{"formula": "amorphous HfO2 with 6.7 OH per nm², carrying the product of O-H* + Ru(PhEt)(Et-chd) → O-Ru(PhEt)(Et-chd·H)*", "case": "H2 adsorbed, 1.19 nm² cell", "xc": "transition-state theory on rev-vdW-DF2//r2SCAN+rVV10", "remark": "not checked against measurements; one patch of a glass that a learned potential made; the precursor's own reaction is doubtful", "Arrhenius activation energy for molecular desorption (250 °C) [eV]": 0.06, "log10 of the rate constant for non-dissociative desorption in s⁻¹ at 150 °C": 12.6, "log10 of the rate constant for non-dissociative desorption in s⁻¹ at 250 °C": 12.8, "log10 of the rate constant for non-dissociative desorption in s⁻¹ at 350 °C": 12.9, "log10 of the rate constant for non-dissociative desorption in s⁻¹ at 450 °C": 12.9}